{"compound": "hafnium zirconate", "space_group": "Pc", "system": "Sc-H pair (Sc_Hf–H_i), polar orthorhombic phase, Hf and Zr in alternate (001) planes, charge +1, C1 symmetry, local vibrational mode: the 2nd highest of 3, a bend or wag of H across its bond to O", "method": "DFT (r2SCAN)", "harmonic frequency ω [1/cm]": 975, "harmonic LVM frequency with one ¹⁶O located 0.98 Å from the defect H replaced by ¹⁸O [1/cm]": 972}
{"compound": "β-Si3N4(0001) with 6.0 surface NH2 and 6.0 surface NH species per square nanometre", "system": "reaction N-H* + Ti(NMe2)4 → N-Ti(NMe2)3* + HNMe2 (first ligand exchange), lateral cell area of 1.50 nm²", "method": "HSE06-D3(BJ)//r2SCAN+rVV10", "remark": "not checked against measurements; includes a rearrangement after desorption", "desorption energy of the gas-phase product [eV]": -0.38}
{"compound": "TaCr2", "space_group": "Fd-3m", "system": "cell and coordinates from the r²SCAN meta-GGA", "method": "r2SCAN+SOC + Boltzmann transport with a constant mean free path", "remark": "the same calculation in r2SCAN missed its lab check", "ordinary R_H (295 K, B → 0) [×10⁻¹⁰ m³/C]": 0.920}
{"compound": "substitutional Cl on the Al site at the Σ7(321)[-111] symmetric tilt grain boundary in CsCl-type RuAl", "system": "3.0 at/nm² of solute", "method": "LAK + Landauer transport", "remark": "the same calculation in r2SCAN missed its lab check on pure metals' clean boundaries; the solute changed the boundary's structure; may not be converged", "impurity-induced excess boundary resistance (resistance × area) [fΩ m²]": 0.64, "areal resistance [fΩ m²]": 1.81, "1 − T̄ (T̄ = mean electron transmission probability) [%]": 71.2, "area-normalised Landauer conductance, G/A [×10¹⁵ S/m²]": 0.3925}
{"compound": "MgAl2O4 in non-crystalline form", "system": "reaction Mg-O + H2O → Mg-OH + H-O of one molecule with one Mg-O bond, one representative site: d(Mg–O) = 2.08 Å, attacked Mg neighbors 5 O, leaving O neighbors 1 Al + 3 Mg, ∠Mg–O–X = 89°, 109°, 128° from this bond", "method": "transition-state theory on r2SCAN+rVV10", "remark": "not checked against measurements; a learned potential made the glass; other bonds change too; the search is unsure in glasses with a metal; includes the molecule's move from another atom, where it may react more easily; no tunnelling or back reaction", "intrinsic rate constant at 400 °C with the molecule in place at the bond (log10 of the value in s⁻¹)": 7.5, "intrinsic rate constant at 900 °C with the molecule in place at the bond (log10 of the value in s⁻¹)": 9.9}
{"compound": "organosilicate glass (SiCOH) with CH3/Si = 2/3 (Si27C18O45H54 model)", "system": "reaction Si-O + H2 → Si-H + H-O of one molecule with one Si-O bond, single typical site, bond length 1.61 Å, target Si coordination: 4 O, leaving O coordination: 2 Si, bond angle at O: 145°, molecule alongside but not yet reacted", "method": "r2SCAN+rVV10", "remark": "the glass is a bond-switching model", "Si–O distance (attacked atom to leaving atom) [Å]": 1.61, "r(Si_attacked–H_mol) for the molecule's attacking atom [Å]": 3.89, "H–H separation between the attacking and transferring atoms of the molecule [Å]": 0.75, "distance between the leaving O and the transferred H [Å]": 4.63}
{"compound": "gas-phase negative-ion formation process FeF + e⁻ → F + Fe⁻", "method": "CCSD(T)//ωB97X-D3(BJ)", "remark": "not checked against measurements; a ground state's spin is unsure", "E_th (thermochemical, 0 K) [eV]": 4.78}
{"compound": "a-In–Ga–Zn–O with cation ratio In:Ga:Zn = 3:1:1", "system": "O atom (bonded to 2 In and 1 Ga; 3.92 Å from the defect) at interstitial H (charge +1; as a hydroxyl; nearest metals In at 2.6 Å, In at 2.6 Å, In at 3.0 Å, Ga at 3.2 Å and In at 3.8 Å)", "method": "DFT (r2SCAN)", "remark": "not checked against measurements; a learned potential made the glass; without the cell's charged background, about 0.2 eV higher per unit of positive charge; with the core hole its sign may differ", "O 1s BE shift (initial state only) vs. mean O BE of the defect-free film [eV]": 0.01, "O 1s BE shift (initial state only, same atom, defective minus pristine) [eV]": 0.13}
{"compound": "polar orthorhombic (Pca21) ZrO2 with Zn on 9.38% of the cation sites and compensating vacancies on 4.69% of the O sites", "system": "stress-free, one quasi-random Zr29Zn3O61 cell, uniform polarization reversal with oxygen crossing the cation planes, through Pbcm", "method": "DFT (PBEsol)", "remark": "not checked against measurements", "energy barrier to polarisation reversal, ΔE_b [meV per formula unit]": 133.6, "energy of the switched state referenced to the as-built state, dopants staying on the same sites [meV per formula unit]": 45.1, "ferroelectric polarization P_s along c, half of the total reversal 2P_s [μC cm⁻²]": 69.1}
{"compound": "the gas-phase reaction Si(SH)4 → Si(SH)3 + SH", "method": "CCSD(T)//PBE0-D3(BJ)", "remark": "not checked against measurements", "bond dissociation enthalpy at 298 K [kJ/mol]": 358.9}
{"compound": "monoclinic gallium sesquioxide", "system": "substitutional As on the O site (As_O), O site, CN = 3 (Ga), d_avg = 1.91 Å, M = 0 μB (q = +1), 1 μB (q = 0), metastable at q = +1", "method": "DFT (r2SCAN)", "remark": "one charge is never the lowest (negative U)", "mass-weighted displacement ΔQ between charge states +1 and 0 [amu^½ Å]": 4.76, "ΔR_max between charge states +1 and 0 [Å]": 0.68}
{"compound": "amorphous InGaZnO4 (cooled at 3 K/ps)", "system": "O atom (bonded to 2 In, 1 Ga and 1 Zn; 3.20 Å from the defect) at an O vacancy holding one H (charge +1; as H on metal; the missing O was bonded to 1 Ga and 2 Zn; nearest metals Ga at 1.5 Å, Zn at 2.0 Å, Zn at 2.6 Å, Ga at 2.9 Å and Ga at 2.9 Å)", "method": "DFT (r2SCAN)", "remark": "such values missed their lab check; a learned potential made the glass; includes a lasting rearrangement of the glass", "nuclear quadrupole coupling constant C_Q of ¹⁷O [MHz]": 2.13, "asymmetry parameter of the nuclear quadrupole interaction": 0.30}